Compound	Space group	Functional	Result
lithium vanadium oxide LiV2O5	Pmn2_1	r²SCAN+U	mean Bader charge (Li) 0.93 e; mean Bader charge (V) 2.23 e; mean Bader charge (O) -1.08 e
intermetallic PtAu2	I4/mmm	r²SCAN	nearest neighbours (Pt–Au) 2.85 Å
BaCa2Al	P4/mmm	r²SCAN	width of hyperbolic range 0.14 eV; mean interband ε2 from 800 to 2500 nm 28
BeIBr	Ima2	r²SCAN+rVV10 shifted to the HSE06 gap	refractive index at 589 nm (along a) 1.96; refractive index at 589 nm (along b) 1.90; refractive index at 589 nm (along c) 1.90
intermetallic SrLaIn6	P4/mmm	r²SCAN	plasma frequency 5.66 eV; rms Fermi velocity 8.13 ×10⁵ m/s; resistivity times mean free path 13.1 ×10⁻¹⁶ Ω m²; lowest plasma frequency 5.56 eV; highest plasma frequency 5.86 eV; resistivity times mean free path along best axis 12.3 ×10⁻¹⁶ Ω m²
Ca5CdO6	C2/m	r²SCAN	bulk modulus 121 GPa
Y2MnFeCl2	P3m1	HSE06	calculated gap of one spin 0.54 eV
yttrium scandium ruthenium telluride Y3Sc3RuTe2	P-62m	r²SCAN	mean Bader basin volume (Y) 19.0 Å³; mean Bader basin volume (Sc) 14.8 Å³; mean Bader basin volume (Ru) 42.0 Å³; mean Bader basin volume (Te) 38.9 Å³